Calculated properties

Crystal, Space group, Theory, Remark, Enthalpy of formation [eV atom⁻¹]
trigonal tin lead silicide Sn3Pb3Si2, P3m1, HSE06, -, 0.28
triclinic As4Te3SeCl4, P1, HSE06+D3(BJ), -, -0.32
rhombohedral HgZn4STe4, R3m, PBEsol+D3(BJ), -, -0.22
hexagonal Ti4CuC2Sb, P-6m2, r2SCAN, -, -0.63
trigonal magnesium lanthanum zinc germanide MgLaZn2Ge2, P-3m1, HSE06, doubtful: it includes the strain energy of another functional's geometry, -0.47
tetragonal W-Rh-Ni compound WRh2Ni, I4/mmm, OFR2, -, -0.19
orthorhombic In3Al2P3As2, Imm2, HSE06, -, -0.46
BaRh2Mg3, P6/mmm, PBEsol, -, -0.22
tetragonal Hg4S2SeTe, I-42m, r2SCAN+rVV10, -, -0.21
monoclinic NaCd2GaSeS3, Cm, rVV10, doubtful: it includes the strain energy of another functional's geometry, -0.84
orthorhombic ScTi2Nb3Mo3Ga3, Cmm2, r2SCAN, -, -0.33
Cd4SnSiO8, F-43m, rSCAN, doubtful: it includes the strain energy of another functional's geometry, -1.66
monoclinic W3Te5S, Cm, r2SCAN+rVV10, -, -0.21
LuAu2GaS4, I-4, PBEsol, -, -0.69
Ru2Ge, Immm, HSE06, -, 0.03
AlInGa4P4Sb2, C2, rSCAN, doubtful: it includes the strain energy of another functional's geometry, -0.37